Calculations on BaSc(BO3)2 (C2/c, monoclinic) with r2SCAN shifted to the HSE06 gap yield a refractive index at 589 nm (at 49° from a) of 1.01, a refractive index at 589 nm (along b) of 1.14 and a refractive index at 589 nm (at 31° from c) of 1.64.
Calculations on RbLiZnCl4 (P21/m) with r2SCAN+rVV10 yield an electron effective mass of 0.48 electron masses.
Calculations on MgB3O3(OH)5·5H2O (P-1, triclinic) with r2SCAN+rVV10 yield a hole mass (at 3° from a) of 4.8 m_e.
Calculations on Na2H2P2O7·6H2O (C2/c, monoclinic) with r2SCAN+rVV10 shifted to the HSE06 gap yield a refractive index at long wavelengths of 1.48, an electronic permittivity of 2.20, a refractive index at 589 nm of 1.49, a birefringence at long wavelengths of 0.015, a birefringence at 589 nm of 0.015 and a Abbe number of 87. Experimentally, Na2H2P2O7(H2O)6 (phase not stated) has a refractive index of 1.4645 (at 589 nm, anisotropic crystal).
With r²SCAN, we obtain for RbH2I3O9 (P1, triclinic) an elastic constant (C45) of -1.3 GPa, an elastic constant (C46) of 1.3 GPa and an elastic constant (C56) of -0.5 GPa.
Calculations on Hf2Zr3Ni2 (C2/m, monoclinic) with r²SCAN (remark: metallic, and in good metals electrons carry most of the heat) yield a bulk over shear modulus of 2.87, a longitudinal sound speed of 4.32 km/s, a transverse sound speed of 2.11 km/s, a mean sound speed of 2.37 km/s, a Debye temperature of 263 K and a minimum lattice thermal conductivity of 0.66 W/(m K).
With r²SCAN, we obtain for Ca2(HF)2(AsF6)(HF2)2F (P4322, tetragonal) an energy above hull of 0.0 meV/atom, a cohesive energy of 4.04 eV/atom and a density of 3.02 g/cm³.
Calculations on C28H14I2N4S12 (P-1) with r2SCAN+rVV10 yield a calculated band gap with spin-orbit coupling of 0.00 eV.